formula, space group, case, method, remark, result
VCr2Sn, Fm-3m, -, DFT (LDA), doubtful, D(E) averaged from about 0.2 eV below to about 0.2 eV above E_F 0.384 states/eV per atom; average Fermi velocity 1.802 10⁵ m/s; spin polarisation in the vicinity of the Fermi level -79.23 %; Voigt–Reuss–Hill shear modulus 82.85 GPa; E_VRH 216.0 GPa; c11 286.5 GPa
CoVO4, Cmmm, -0.5% biaxial strain in the (010) plane, DFT (PBEsol), -, D(E) averaged from about 0.2 eV below to about 0.2 eV above E_F 0.499 states/eV per atom; energy difference ΔE with respect to the unstrained lattice 1.082 meV atom⁻¹; mean biaxial stress (tension positive) -3.483 GPa